Task: estimate the r2SCAN meta-GGA result for Mg on B's site in h-BN (P63/mmc) (at the measured lattice, charge -1, atom: B with 3 N at 1.38 to 1.48 Å, 2.5 Å from the defect).
Answer: ground-state q_Bader(B) 2.21 e and defect-induced change in the Bader charge on boron -0.01 e

Q: What does r²SCAN on r²SCAN+rVV10 geometries give for a B atom (bonded to 4 H and B, and to 2 Ni of the surface) of intact adsorbed B2H6 on bare NiSi(010), in the setting Pnma, whose b is the shortest axis (coverage 0.89 per nm²) (remark: the thin slab distorts; the surface is metastable, as it has a lower form; at best metastable, as a reacted form is lower; a bond of the surface opens)?
A: The Bader atomic charge q(B) in the electronic ground state is 1.51 e, the atoms-in-molecules (AIM) charge on B with the core vacancy present and its charge counted is -0.26 e and the screening electrons gained by the adsorbate with the core hole (Bader count, which overstates charge transfer) is 0.92.